Crystal & Space group & Functional & Result \\
\hline
Al3 Ir1 La2 & P6$_{3}$/mmc, hexagonal & r2SCAN & electrons per atom (filled shells, Al 3p) 2.1; band centre from the Fermi level (filled shells, Al 3p) -2.95 eV \\
Ca2 Co2 O5 & P2/c, monoclinic & r2SCAN+U & electrons per atom (filled shells, Co 3d) 6.8; band centre from the valence band top (filled shells, Co 3d) -5.00 eV; electrons per atom (filled shells, O 2p) 5.2; band centre from the valence band top (filled shells, O 2p) -3.01 eV \\
Co1 Sn2 Y6 & Imm2, orthorhombic & r2SCAN & electrons per atom (filled shells, Y 4d) 2.0; band centre from the Fermi level (filled shells, Y 4d) -1.43 eV; electrons per atom (filled shells, Co 3d) 7.8; band centre from the Fermi level (filled shells, Co 3d) -1.84 eV; electrons per atom (filled shells, Sn 5s) 1.4; band centre from the Fermi level (filled shells, Sn 5s) -7.40 eV \\
Br2 F1 Mn1 Rb1 & P4/mmm, tetragonal & r2SCAN+U+rVV10 & electrons per atom (filled shells, F 2p) 5.7; band centre from the valence band top (filled shells, F 2p) -3.41 eV \\
NaCl-type neptunium monophosphide & - & r2SCAN & electrons per atom (filled shells, Np 6d) 2.3; electrons per atom (filled shells, Np 5f) 4.0; band centre from the Fermi level (filled shells, Np 5f) -0.84 eV; electrons per atom (filled shells, P 3p) 3.6; band centre from the Fermi level (filled shells, P 3p) -2.60 eV \\
In1 Mg3 Sn2 & C2/c, monoclinic & r2SCAN & electrons per atom (filled shells, In 5s) 1.5; band centre from the Fermi level (filled shells, In 5s) -5.54 eV; electrons per atom (filled shells, In 5p) 2.6; band centre from the Fermi level (filled shells, In 5p) -3.36 eV; electrons per atom (filled shells, Sn 5s) 1.7; band centre from the Fermi level (filled shells, Sn 5s) -7.16 eV \\
O6 Pt1 Sb1 Sr2 & C2/m, monoclinic & r2SCAN & electrons per atom (filled shells, O 2p) 5.1; band centre from the valence band top (filled shells, O 2p) -2.77 eV \\
Sb1 Zn2 Zr5 & I4/mcm, tetragonal & r2SCAN & electrons per atom (filled shells, Sb 5p) 3.7; band centre from the Fermi level (filled shells, Sb 5p) -3.74 eV \\